DFT results

We ran DFT (PBEsol) on In-doped Pbcn HfO2 (6.25 cat.% In) with compensating O vacancies on 1.56% of O sites (in-plane lattice fixed to the polar phase's (001) plane at -2% biaxial strain, most stable orientation of this phase, one Hf30In2O63 special quasirandom structure) (remark: not checked against measurements) and found that its energy relative to the polar Pca21 film is 38.7 meV per formula unit.
We ran HSE06 on r2SCAN+rVV10 geometries on antipolar orthorhombic Pbca Hf0.5Zr0.5O2 (in-plane lattice fixed to the polar phase's (101) plane at -3% biaxial strain, most stable orientation of this phase, one Hf16Zr16O64 special quasirandom structure) (remark: not checked against measurements) and found that its energy relative to the polar Pca21 film is -26.1 meV per formula unit.
When antipolar Pbca-HfO2 with 12.5% of the host cations replaced by scandium and 3.12% of the oxygen sites left vacant to compensate (in-plane lattice fixed to the polar phase's (111) plane at +2% biaxial strain, most stable orientation of this phase, one Hf28Sc4O62 special quasirandom structure) is calculated with DFT-LDA (remark: not checked against measurements), the energy relative to the polar Pca21 film is -1.2 meV per formula unit.
When scandium-doped Hf0.5Zr0.5O2, monoclinic P21/c polymorph, 12.5% cation-site substitution, 3.12% of O sites vacant as compensation (in-plane lattice fixed to the polar phase's (001) plane at 0% biaxial strain, most stable orientation of this phase, one Hf14Zr14Sc4O62 special quasirandom structure) is calculated with DFT-LDA (remark: not checked against measurements), the energy relative to the polar Pca21 film is -26.9 meV per formula unit.